- Ta2ZrC3 in P-3m1, (10-10) facet, thickness t = 5.5 Å: SCAN N(E) within ~0.2 eV of EF 0.466 states/eV per atom
- CuAu-ordered Al0.5Ga0.5As in P-4m2, neutral As antisite on the Ga site (As_Ga), 32-atom host supercell, chemical potentials taken from the elemental phases: MACE-MPA-0 (machine-learned potential) E_f 1.53 eV
- FePtNi in P3m1: SevenNet-0 (machine-learned potential) Voigt–Reuss–Hill shear modulus 40.31 GPa, Young's modulus E in the Hill approximation 113.5 GPa, elastic stiffness coefficient c11 324.7 GPa, elastic stiffness coefficient c12 215.1 GPa, elastic stiffness coefficient c13 124.9 GPa, elastic stiffness coefficient c33 299.2 GPa
- beta-TiCl3 in P63/mcm, neutral Ti interstitial, 24-atom cell, Ti-rich: PBE+D3(BJ) E_f 0.32 eV
- Ni2Fe in I4/mmm, (110) facet, thickness t = 3.6 Å: DFT-PBE calculated band gap Eg 0.00 eV
- FeB-type LaSi in Pnma, (001) surface, 5.9 Å film: PBE+D3(BJ) (remark: doubtful: it includes the strain energy of another functional's geometry) surface energy γ 1.32 J/m^2
- V2Cd2O7 in C2/m, (110) facet, thickness t = 5.5 Å: DFT-PBE ionization potential (IP) 7.25 eV
- orthorhombic perovskite TiBaO3, vanadium incorporated on the Ti sublattice, sublattice concentration 1/6: DFT-PBEsol substitutional energy 2.44 eV
- ordered Cs0.25Rb0.75H in Pm-3m, neutral Rb vacancy (V_Rb), 32-atom supercell: PBE+D3(BJ) (remark: doubtful: the moment doesn't fit the electron count, so bands are partly filled on this k-mesh) total spin magnetic moment of the cell 0.877 Bohr magnetons, maximum atom-resolved spin moment 0.106 Bohr magnetons
- Ga2BaH2 in P-3m1, Al incorporated on the Ga sublattice (Al_Ga), sublattice concentration 1/12: PET-OMat-S (machine-learned potential) substitutional energy 0.20 eV
- Pt2FeMo in P4/mmm: DFT-PBEsol bulk modulus B 261 GPa
- Co2BaAs2 in I4/mmm, (101) facet, thickness t = 7.4 Å: DFT-PBEsol surface energy γ 0.99 J/m^2